Calculated properties

At the G0W0@r2SCAN level, LuTaB4 in P6/mmm shows a τ_e at 2 eV (G₀W₀) of 18.0 fs, a mean free path for inelastic scattering of 2 eV electrons at the G0W0 level of 12.3 nm, a mean free path for inelastic scattering of 5 eV electrons at the G0W0 level of 2.7 nm, a G0W0 quasiparticle lifetime of holes 2 eV below the Fermi level of 18.6 fs and a G0W0 hole inelastic mean free path at 2 eV of 11.2 nm. According to r2SCAN+rVV10, MgBr2 in P-3m1 (temperature: 300) has a phonon thermal conductivity along the c axis at room temperature from r2SCAN Boltzmann transport calculations of 0.95 W/(m K). According to r²SCAN, SrIr2O6 in P-31m has a density of 7.46 g/cc, an energy above the lowest-energy combination of other phases of 13 meV atom⁻¹ and a cohesion energy of 5.08 eV per atom. According to PBEsol, ScHfB4 in C2/m has a ΔH_f of -1.00 eV per atom. At the Boltzmann equation in PET-MAD, on a structure that the potential relaxed and DFT didn't level, WB6C6N6 in R-3 (temperature: 300) shows a directionally averaged lattice contribution to the thermal conductivity at room temperature (MLFF + BTE) of 73.85 W/(m K), a lattice contribution to the thermal conductivity at room temperature, maximum over all directions (Boltzmann transport, machine-learnt potential) of 101.07 W/(m K), a MLIP-BTE phonon thermal conductivity at room temperature, minimised over all directions of 19.41 W/(m K), an anisotropy factor κ_lat(max)/κ_lat(min) at room temperature from the BTE with MLIP force constants of 5.21, a direction-averaged LTC in the isotopically pure limit at room temperature (MLP-based phonon BTE) of 80.44 W/(m K) and a mean relative phonon linewidth at room temperature (BTE, machine-learning potential) of 0.28 %. At the PBEsol level, Cu2In3Ga in P-4m2 shows a density of 7.74 g/cc, an energy above the lowest-energy combination of other phases of 44 meV atom⁻¹ and a Fermi-level density of states of 0.33 per eV per atom. According to Meep, on r2SCAN with the gap of HSE06, CaLaAgSeS2 in Pnma has a WGP extinction ratio at 248 nm of 56.4 dB and a transmission of the wire grid at 248 nm of 41 %. According to r2SCAN+U, Gd2CuTiO6 in P21/m has a ΔH_f of -3.10 eV per atom. At the linear response in r2SCAN level, PrB4 in P4/mbm shows a dimensionless e-ph coupling constant of 0.17. At the r²SCAN level, TiRuTe in F-43m shows a density of 8.08 g/cc and a cohesion energy of 5.10 eV per atom. According to QSGW, BaSn2O5 in Pbam has a QSGW direct band gap of 5.32 eV. According to r²SCAN, CaNiCuP2 in I-4m2 has a calculated bandgap energy of 0.00 eV.